MnTa2(P2O7)3 (space group P21/c) | r2SCAN+U | hole mass along the b-axis: 18 m0
Li₂AgF₆ (space group P4₂/mnm) | r²SCAN | Li-site Vzz: 0.061 ×10²¹ V/m² | ηQ(Li): 0.61 | magnitude of CQ(Li): 0.059 MHz | frequency of the uppermost Li NQR line: 0.031 MHz | Ag-site Vzz: -19.5 ×10²¹ V/m² | ηQ(Ag): 0.17
Mn(SO4)F (space group P-1) | r2SCAN+U shifted to the HSE06 gap | direct-transition absorption onset at α = 1 × 10⁴ cm⁻¹: 3.01 eV | calculated absorption onset energy minus bandgap: 0.09 eV | direct-transition absorption onset at α = 10 × 10⁴ cm⁻¹: 3.52 eV | 589 nm absorption coefficient due to k-conserving transitions: 0.00 per μm | photovoltaic efficiency limit of a 0.5 μm film from direct optical transitions: 4.3 %
MgAlSi (space group Pnma) | r²SCAN | elastic modulus c11: 112 GPa | elastic modulus c12: 47.7 GPa | elastic modulus c13: 55.3 GPa | elastic modulus c22: 121 GPa | elastic modulus c23: 58.0 GPa | elastic modulus c33: 111 GPa